Crystal  Space group  Case  Theory  Remark  Result
barium strontium rhodium germanide (BaSrRhGe)  R3m  -  DFT-LDA  doubtful: it includes the strain energy of another functional's geometry  E_form -0.51 eV/atom
lanthanum cadmium oxide (La3CdO)  Pm-3m  -  DFT (PBEsol)  -  electronic DOS in a window of about ±0.2 eV centered on the Fermi energy 0.706 states/eV per atom
Ga5Al3TeSe7  P3m1  -  rev-vdW-DF2  -  volume per atom 25.7 Å³/atom
Ti4CuAl intermetallic  P4/mmm  +1.5% biaxial strain in the (110) plane, other dimensions held  DFT (PBEsol)  -  electronic DOS in a window of about ±0.2 eV centered on the Fermi energy 0.962 states/eV per atom; ΔE vs. the undeformed cell 5.368 meV atom⁻¹; mean in-plane normal stress in the tension-positive convention 3.747 GPa
sodium rhodium fluoride (NaRhF6)  R-3  -  AM05  doubtful: the cells may be in different spin or electronic states, so their differences needn't come from the stated change  electronic DOS in a window of about ±0.2 eV centered on the Fermi energy 0.850 states/eV per atom
lanthanum scandium phosphide (La5ScP6)  C2/m  -  HSE06 hybrid DFT  doubtful: it includes the strain energy of another functional's geometry  E_form -1.72 eV/atom
CuAl2O4 spinel  -  +0.5% uniaxial strain along [001]  PBEsol+DMFT  -  largest persistent d-electron local moment in the paramagnet 0.946 Bohr magnetons; largest equal-time local magnetic moment of any d shell 0.975 Bohr magnetons
Ca2MoSeO8  I-4  -  HSE06 hybrid DFT  -  volume per atom 12.8 Å³/atom
Pt2TiTeSe5  Cm  on the lattice of Pt2PdTeSe5  MACE-MPA-0 (machine-learned potential)  doubtful: it relaxed to a cell whose proportions differ from the given one's by over 8%  Hill shear modulus 13.31 GPa; Young's modulus (Voigt–Reuss–Hill average) 36.21 GPa; VRH Poisson's ratio 0.361; longitudinal sound velocity vl (polycrystalline) 2.824 km s⁻¹; transverse wave speed cT in a polycrystalline solid 1.319 km s⁻¹; Debye characteristic temperature from elastic data 155.1 K
ScZr4TiPb4 intermetallic  P4/m  -  r2SCAN+SOC  -  electronic DOS in a window of about ±0.2 eV centered on the Fermi energy 0.873 states/eV per atom
CO2-III  Cmce  at 6 GPa  RS-DDH  -  theoretical min. direct gap 11.93 eV
neptunium hydride (NpH3)  P-3m1  -  MACE-MPA-0 (machine-learned potential)  doubtful  E_form -0.30 eV/atom
Hf2Al  Cmcm  -  MACE-MPA-0 (machine-learned potential)  -  B0 110 GPa
Li2V2Se3S  P3m1  -  DFT (PBEsol)  -  Debye characteristic temperature from elastic data 425.3 K
Sc3BiSe2  Immm  -  DFT-LDA  doubtful: it includes the strain energy of another functional's geometry  E_form -1.36 eV/atom
Cs3SO4H  P-43m  +2% uniaxial strain along [111], other dimensions held  HSE06 hybrid DFT  -  electron band mass 0.55 m_e
CaGdPTe  R3m  -  HSE06 hybrid DFT  -  theoretical band gap 0.85 eV
hafnium titanium selenide (Hf2TiSe6)  R-3  -  rev-vdW-DF2  -  volume per atom 23.7 Å³/atom
hafnium ruthenium silicide (HfRuSi)  Pnma  -  BEEF-vdW  -  E_form -0.89 eV/atom
stannite Cu2MnSnS4  -  -0.5% uniaxial strain along [001]  DFT (PBEsol)  -  average lateral strain 0.195 %
magnesium copper aluminum selenide (Mg2CuAlSe4)  I-4  at 6 GPa  DFT (PBEsol)  -  volume per atom 21.7 Å³/atom
ErTi2Ga4 intermetallic  I4/mmm  +1% biaxial strain in the (001) plane  DFT (PBEsol)  -  highest spin moment of any atom 2.535 Bohr magnetons
Al4As3N  Pm-3m  on the lattice of Ga4As3N  r2SCAN meta-GGA  -  mean NN distance 2.564 angstrom; mean distance between the aluminum site and the 6 closest atoms 2.564 angstrom
Fe2CoMn3Ni2 intermetallic  R3m  -  PET-OMat-S (machine-learned potential)  -  volume per atom 10.7 Å³/atom
Hf2SnS5Se  P3m1  -3% biaxial strain in the (0001) plane  r2SCAN+D3(BJ)  -  electron band mass 0.45 m_e
HfGeSeTe3  Cmc2_1  -  r2SCAN+D3(BJ)  -  largest Hf–ligand distance in the first coordination shell 3.029 angstrom
Ta4Pd intermetallic  Fmmm  -  r2SCAN meta-GGA  -  theoretical band gap 0.00 eV
Ir7Ni3 intermetallic  C2/m  +0.75% biaxial strain in the (001) plane  DFT (PBEsol)  -  largest Ir–ligand distance in the first coordination shell 2.698 angstrom; out-of-plane strain ε⊥ for the (001) orientation -0.611 %
zirconium tantalum niobium nitride (Zr2Ta3NbN2)  P4mm  +0.8% biaxial strain in the (001) plane  r2SCAN+SOC  -  electronic DOS in a window of about ±0.2 eV centered on the Fermi energy 0.613 states/eV per atom; ΔE vs. the undeformed cell 1.908 meV atom⁻¹; mean in-plane normal stress in the tension-positive convention 2.419 GPa
MAX-phase V2GaC  -  -1% biaxial strain in the (0001) plane  HSE12  -  volume per atom 11.3 Å³/atom
Hf2Cr3Fe intermetallic  R-3m  -  r2SCAN meta-GGA  -  E_form 0.07 eV/atom
Mo3Rh4Ir intermetallic  Cmm2  -  PET-OMat-S (machine-learned potential)  -  lowest zone-center optical phonon frequency (negative if imaginary) 89.87 cm⁻¹